Computed values

With HSE06, we obtain for the (10-11) surface of BaGa4O7 in P63/m (ending in half a plane of O over Ba (out of BaO2), 2 O (out of BaO2), Ga, Ga, O, half a plane of O and Ga, from the bulk band edges) an E_vac − E_CBM of 2.73 eV.

Calculations on the (0001) surface plane of V₂TiBaO₈ in P3̄m1 (terminated by a half layer of Ba, with O beneath, from the bulk band edges) with HSE06 yield an E_vac − E_CBM of 2.58 eV.

Calculations on the (11-20) surface of CdAl4As4S in R3m (ending in CdAl4As4S over CdAl4As4S, from the bulk band edges) with r2SCAN yield an E_vac − E_CBM of 3.61 eV.

With HSE06, we obtain for the (001) surface plane of gadolinium disilicate in P1̄ (O-terminated, with 2 O beneath, from the bulk band edges) an E_vac − E_CBM of 1.96 eV.

Calculations on the (100) surface plane of C₁₅H₁₆AgN₃O₃S in P1̄ (terminated by H (out of CH₃S), with a half layer of H, C, a half layer of H, CH₂S (out of CH₃S) and C beneath, from the bulk band edges) with r²SCAN+rVV10 yield an E_vac − E_CBM of 2.13 eV.

Calculations on the (101) surface plane of Ga₂CuAgSe₄ in I4̄ (Se-terminated, with Ga beneath, from the bulk band edges) with r2SCAN yield an E_vac − E_CBM of 4.79 eV.

Calculations on the (100) surface of InSb(P2O7)2 in Pna21 (ending in O over O, half a plane of O and O, from the bulk band edges) with HSE06 yield an E_vac − E_CBM of 5.38 eV.

Calculations on the (011̄2) surface plane of ternary skutterudite Rh₂Ge₃Se₃ in R3̄ (Se-terminated, with 2 Ge beneath, from the bulk band edges) with r2SCAN yield an E_vac − E_CBM of 4.18 eV.

Calculations on the (0001) surface plane of RuMgLa₂O₆ in R3̄ (terminated by a half layer of Mg, with LaO₃ beneath, from the bulk band edges) with r2SCAN yield an E_vac − E_CBM of 2.43 eV.

With HSE06, we obtain for the (001) surface plane of orthorhombic lithium titanium oxyphosphate (terminated by a half layer of O, with Ti, O, P, O, Li₂O₂, O, P, O, Ti and 4 O beneath, from the bulk band edges) an E_vac − E_CBM of 2.58 eV.

Calculations on the (001) surface plane of VGaMgO₄ in Imma (terminated by 2 O, with 2 Mg beneath, from the bulk band edges) with HSE06 yield an E_vac − E_CBM of 2.79 eV.

Calculations on the (101) surface of La3CuO2S3 in Pnma (ending in S over La and S, from the bulk band edges) with HSE06 yield an E_vac − E_CBM of 3.10 eV.

Calculations on the (100) surface plane of C₁₁H₁₀Cl₂CuIN₂S₂ in P1̄ (terminated by H (out of CH), with S (out of CS), C (out of CH), H (out of CH), H, C, S, C (out of CS), C, C (out of CH) and H beneath, from the bulk band edges) with HSE06 yield an E_vac − E_CBM of 1.87 eV.

With r2SCAN, we obtain for the (10-1) surface of Ga(SO4)F in C2/c (ending in O over GaSO2F, from the bulk band edges) an E_vac − E_CBM of 4.09 eV.

With r²SCAN+rVV10, we obtain for the (010) surface plane of GeBr₂F₁₀ in P2₁/c (F-terminated, with F and Br beneath, from the bulk band edges) an E_vac − E_CBM of 4.96 eV.

With HSE06, we obtain for the (102̄) surface plane of BaVO₆P in P2₁/c (O-terminated, with O beneath, from the bulk band edges) an E_vac − E_CBM of 3.90 eV.